DFT results

According to r2SCAN+rVV10, BaWC2 [P1] has a cell volume per atom of 19 Å3/atom.